First-principles data

When a Cl atom (bonded to Hf, and to Si of the surface; one of 3 alike) of intact adsorbed HfCl4 on clean β-Si$_3$N$_4$(0001) slab (areal coverage of 0.67 per square nanometer) is calculated with r2SCAN+rVV10 (remark: the surface is metastable, as it has a lower form; partly dissociated, with a bond stretched by over 18%), the bond length Cl-Hf is 2.74 Å, the bond length Cl-Si (to the surface) is 2.08 Å and the height above the adsorbate-free surface's top heavy atom is 1.5 Å. When a Cl atom (bonded to Hf; one of 2 alike) of intact adsorbed HfCl4 on AlN(0001) with 0.75 F per top-layer Al atom (areal coverage of 1.00 per square nanometer) is calculated with r2SCAN+rVV10 (remark: the slab has an unscreened polarization field; a bond of the surface opens), the bond length Cl-Hf is 2.29 Å and the height above the adsorbate-free surface's top heavy atom is 2.9 Å. When a Cl atom (in Cl3Hf; bonded to Hf, and to Zr of the surface) of the adsorbed product of the step O-H* + HfCl4 → O-HfCl3* + HCl on surface-hydroxylated m-ZrO$_2$(-111) (4.5 OH_br/nm²) (areal coverage of 0.75 per square nanometer) is calculated with r2SCAN+rVV10 (remark: the product may have lower forms), the bond length Cl-Hf is 2.63 Å, the bond length Cl-Zr (to the surface) is 2.77 Å and the height above the adsorbate-free surface's top heavy atom is 1.2 Å. When a Cl atom (bonded to Hf of the surface; accepting an H bond from O) of reacted ZrCl4 (split into Cl3Zr (on Hf and O) and Cl (on Hf)) on hydroxylated monoclinic HfO2(-111), with 2.3 terminal OH and 2.3 bridging OH per nm² (coverage 0.76 per nm²) is calculated with r2SCAN+rVV10 (remark: other products may be lower), the bond length Cl-Hf (to the surface) is 2.45 Å, the hydrogen-bond length from H to its acceptor (accepted from O) is 2.59 Å and the height above the adsorbate-free surface's top heavy atom is 0.8 Å. When a Cl atom (in Cl3Hf; bonded to Hf, and to 2 Zn of the surface) of reacted HfCl4 (split into Cl3Hf (on F, O and Zn) and Cl (on Zn)) on fluorinated wurtzite ZnO(10-10), with 11.9 F per nm² (areal coverage of 0.75 per square nanometer) is calculated with r2SCAN+rVV10 (remark: the surface is metastable, as it has a lower form; other products may be lower), the bond length Cl-Hf is 2.70 Å, the shortest bond length Cl-Zn (to the surface) is 2.42 Å, the longest bond length Cl-Zn (to the surface) is 2.49 Å and the height above the adsorbate-free surface's top heavy atom is 0.4 Å. We ran r2SCAN+rVV10 on a Cl atom (in CH4Cl2HfN; bonded to Hf; one of 2 alike) of the adsorbed product of the step O-HfCl3* + MeNH2 → O-HfCl2(NHMe)* + HCl (earlier: HfCl4 binds at O-H and loses Cl as HCl) on α-cristobalite SiO$_2$(101) surface with 4.9 single silanol groups per nm² (areal coverage of 0.61 per square nanometer) (remark: the product may have lower forms) and found that its bond length Cl-Hf is 2.34 Å and its height above the adsorbate-free surface's top heavy atom is 2.8 Å. We ran r2SCAN+rVV10 on a Cl atom (bonded to Hf, and to Ir of the surface; one of 2 alike) of intact adsorbed HfCl4 on Ir(111) with one fcc-bound O atom per four top-layer Ir atoms (2×2 periodicity) (areal coverage of 0.98 per square nanometer) and found that its bond length Cl-Hf is 2.54 Å, its bond length Cl-Ir (to the surface) is 2.44 Å and its height above the adsorbate-free surface's top heavy atom is 1.2 Å. When a Cl atom (bonded to Hf, and to Co of the surface; one of 2 alike) of intact adsorbed HfCl4 on pristine Co(0001) (areal coverage of 1.19 per square nanometer) is calculated with r2SCAN+rVV10, the bond length Cl-Hf is 2.45 Å, the bond length Cl-Co (to the surface) is 2.53 Å and the height above the adsorbate-free surface's top heavy atom is 2.7 Å.